Simulation summary

GAM gives a Cl-on-S substitution (ClS) (site 1 of 3) in hexagonal InNiLa3S7 (P63) (on 1 of 14 sublattice sites) (remark: not the ground state; doubtful: it includes the strain energy of another functional's geometry) an energy of substitution of -0.56 eV.

PET-OMat-S (machine-learned potential) predicts that Li substituting for Au in BaAuCu (P-6m2) (1 in 8) has an energy of substitution of 1.27 eV.

r²SCAN+D3(BJ) predicts that an I-on-Cl substitution (ICl) in cubic SnCdCs2Cl6 (Fm-3m) (on 1 of 18 sublattice sites) has an energy of substitution of 0.98 eV.

MACE-MPA-0 (machine-learned potential) predicts that a Sn-on-Sb substitution (SnSb) in hexagonal NaGeSb (P63mc) (on 1 of 8 sublattice sites) has an energy of substitution of 0.33 eV.

DFT (LDA) predicts that In substituting for Co in MnCo2Ge (Fm-3m) (1 in 16) (remark: doubtful: it includes the strain energy of another functional's geometry) has an energy of substitution of 3.30 eV.

hybrid DFT (HSE06) gives Zn substituting for Al (site 2 of 2) in GaAl3N4 (P-4m2) (1 in 24) (remark: doubtful: it includes the strain energy of another functional's geometry) an energy of substitution of 5.20 eV.

hybrid DFT (HSE06) gives a Co-on-Mg substitution (CoMg) in hexagonal Y2MgN (P63/mmc) (on 1 of 8 sublattice sites) (remark: doubtful: the cells may be in different spin or electronic states, so their differences needn't come from the stated change) an energy of substitution of 0.28 eV.

DFT (r2SCAN) gives a Pb-on-Ir substitution (PbIr) in A15 IrNb3 (on 1 of 8 sublattice sites) an energy of substitution of 2.69 eV.

hybrid DFT (HSE06) predicts that a Cd-on-Al substitution (CdAl) in cubic AlRu2Nb (Fm-3m) (on 1 of 8 sublattice sites) has an energy of substitution of 3.13 eV.

DFT (r2SCAN) predicts that a Ni-on-vanadium substitution (Ni(V)) in zircon-type VLuO4 (on 1 of 6 sublattice sites) has an energy of substitution of 9.56 eV.

DFT (r2SCAN) gives a Ru-on-Co substitution (RuCo) in hexagonal CoIr3 (P-6m2) (on 1 of 9 sublattice sites) an energy of substitution of 0.20 eV.

DFT (LDA) gives a Hg-on-In substitution (HgIn) in rhombohedral ZnGaInO4 (R3m) (on 1 of 4 sublattice sites) (remark: doubtful: it includes the strain energy of another functional's geometry) an energy of substitution of 4.45 eV.